Compound; Symmetry; Theory; Result
orthorhombic La2Y6Mg; Pnnm, #58; r²SCAN; "electric field gradient Vzz at La -4.75 ×10²¹ V/m²; ηQ(La) 0.59; La quadrupolar coupling magnitude 23.7 MHz; highest nuclear quadrupole resonance frequency of lanthanum 4.89 MHz; electric field gradient Vzz at Mg -0.40 ×10²¹ V/m²; ηQ(Mg) 0.03"
KHgPd2F8; P-1; r²SCAN; "electric field gradient Vzz at Hg 17.3 ×10²¹ V/m²; ηQ(Hg) 0.57"